cubic InP [F-43m, #216], point defect Ag_i / HSE06 / r_min(Ag–P), charge state q = +1: 2.58 Å